tetragonal intermetallic BaAl4 (I4/mmm, tetragonal), neutral Ba vacancy (VBa), Al-rich chemical potentials, 25 atoms per supercell, biaxial ε_∥ = +1.5% in (001) by SCAN (remark: doubtful: it includes the strain energy of another functional's geometry) => defect formation enthalpy ΔH_f 1.89 eV
rhombohedral aluminum gallium oxide AlGaO3 (R3c, rhombohedral), neutral Ga antisite on the Al site (GaAl), 40 atoms per supercell, pure elements as reference by r2SCAN+D4 => defect formation enthalpy ΔH_f 3.16 eV
monoclinic Si5C4Ge (Cm, monoclinic), neutral Si vacancy (VSi) (site 5 of 5), 30 atoms per supercell, pure elements as reference by PBEsol => defect formation enthalpy ΔH_f 0.28 eV
cubic rubidium telluride, neutral Te vacancy (VTe), Te-rich limit, 24-atom supercell by PET-OMat-S (machine-learned potential) => defect formation enthalpy ΔH_f 3.68 eV
hexagonal LaCl3 (P63/m), neutral O interstitial, 24-atom cell, La-rich by PBE (remark: doubtful: it includes the strain energy of another functional's geometry) => defect formation enthalpy ΔH_f 0.88 eV
trigonal titanium tin selenide TiSn2Se6 (P-3m1, trigonal), neutral Se vacancy (VSe) (site 1 of 3), 36 atoms per supercell, pure elements as reference by PBE+D3(BJ) (remark: doubtful: the cells may differ in a second way, such as a distortion that only some of them made, so their differences needn't come from the stated change) => defect formation enthalpy ΔH_f 1.27 eV
orthorhombic Li4Cl3Br (Cmmm, orthorhombic), neutral Cl antisite on the Li site (ClLi) (next to 1 Br and 5 Cl), 32 atoms per supercell, pure elements as reference by PET-OMat-S (machine-learned potential) => defect formation enthalpy ΔH_f 4.21 eV
cubic titanium cobalt germanide Ti4Co7Ge6 (Im-3m, cubic), neutral Ti vacancy (VTi), 34 atoms per supercell, pure elements as reference by PBEsol => defect formation enthalpy ΔH_f 2.86 eV
AlBN2 (P3m1), neutral H interstitial, under -1% of biaxial strain in the (0001) plane, 36-atom cell, from the pure elements by r2SCAN (remark: doubtful: it includes the strain energy of another functional's geometry) => defect formation enthalpy ΔH_f 2.07 eV
rhombohedral Mg2SnGeO6 (R3, rhombohedral), neutral Sn vacancy (VSn), 40 atoms per supercell, pure elements as reference by revPBE+D3 (remark: doubtful: it includes the strain energy of another functional's geometry) => defect formation enthalpy ΔH_f 10.86 eV
orthorhombic intermetallic Li2Ga (Cmcm, orthorhombic), neutral Li vacancy (VLi) (14-fold site), Ga-rich limit, 36-atom supercell by LDA (remark: doubtful: it includes the strain energy of another functional's geometry) => defect formation enthalpy ΔH_f 0.32 eV
hexagonal WSSe (P-6m2, hexagonal), neutral S vacancy (VS) (site 1 of 2), 48 atoms per supercell, pure elements as reference by vdW-DF-C09 (remark: doubtful: it includes the strain energy of another functional's geometry) => defect formation enthalpy ΔH_f 4.04 eV
simple cubic germanium (Pm-3m, cubic), neutral interstitial B (B_i), 32 atoms per supercell, pure elements as reference by LDA => defect formation enthalpy ΔH_f 1.95 eV
C15 yttrium dialuminide, neutral Y antisite on the Al site (YAl), Al-rich limit, 24-atom supercell by WC (remark: doubtful: it includes the strain energy of another functional's geometry) => defect formation enthalpy ΔH_f 3.38 eV
trigonal MoVSTe3 (P3m1, trigonal), neutral Te vacancy (Vac_Te) (site 2 of 3), 24 atoms per supercell, pure elements as reference by rVV10 (remark: doubtful: it includes the strain energy of another functional's geometry) => defect formation enthalpy ΔH_f 0.61 eV
anti-NiAs-type niobium mononitride, neutral N vacancy (VN), Nb-rich limit, 36-atom supercell by PBEsol => defect formation enthalpy ΔH_f 0.45 eV
GeSi14C (P3m1), neutral Si vacancy (site 2 of 14), 48-atom cell, from the pure elements by PBEsol => defect formation enthalpy ΔH_f 2.79 eV
tetragonal Li4PbSe2I2 (P4/mmm, tetragonal), neutral Pb antisite on the Se site (PbSe), 36 atoms per supercell, pure elements as reference by PET-OMat-S (machine-learned potential) => defect formation enthalpy ΔH_f 4.08 eV
cubic NiSi2 (nickel disilicide) (Fm-3m, cubic), neutral Ni vacancy (VNi), Ni-rich limit, 24-atom supercell by AM05 (remark: doubtful: it includes the strain energy of another functional's geometry) => defect formation enthalpy ΔH_f 2.52 eV
Rh (P63/mmc), neutral O interstitial, 36-atom cell, from the pure elements by PBEsol => defect formation enthalpy ΔH_f 1.45 eV
trigonal PdTeSe (P3m1, trigonal), neutral interstitial H (H_i), 27 atoms per supercell, pure elements as reference by SevenNet-0 (machine-learned potential) => defect formation enthalpy ΔH_f 0.44 eV
monoclinic W4Ge3Si5 (Pm, monoclinic), neutral Si vacancy (VSi) (site 5 of 5), 24 atoms per supercell, pure elements as reference by PBEsol => defect formation enthalpy ΔH_f 2.46 eV
trigonal Sn2GeSeTe2 (P3m1, trigonal), neutral Sn antisite on the Se site (SnSe), 24 atoms per supercell, pure elements as reference by PBEsol (remark: doubtful) => defect formation enthalpy ΔH_f 1.42 eV
NbMoPd2Si2 (Pmn21), neutral Pd vacancy (site 1 of 2), 24-atom cell, from the pure elements by PBE => defect formation enthalpy ΔH_f 1.56 eV